- InP (space group F-43m, No. 216), (110) cleavage with H occupying interstitial sites on the fracture plane, 8.11 H nm⁻² = 2 H per 2D primitive cell, cell charge q = 0, layer spacing d = 2.09 Å at the cut, both sides (In + P)-terminated: DFT-r2SCAN (remark: not checked against measurements; the guests' form in the crystal is probably only metastable) relaxed ΔW$_{sep}$ per H atom (bulk-to-surface E$_{seg}$, negative if embrittling) -0.72 eV, relative change in relaxed W$_{sep}$ vs. the pure crystal -64.6 %, relaxed work of separation W$_{sep}$ (both surfaces combined) 0.508 J/m²
- Ru (space group P6$_3$/mmc, No. 194), (0001) cleavage with H occupying interstitial sites on the fracture plane, 2 H per primitive in-plane unit cell (planar density 31.58 × 10¹⁴ cm⁻²), electrically neutral cell, fracture plane between layers originally 2.13 Å apart: DFT-r2SCAN relaxed ΔW$_{sep}$ per H atom (bulk-to-surface E$_{seg}$, negative if embrittling) -0.97 eV, relative change in relaxed W$_{sep}$ vs. the pure crystal -87.0 %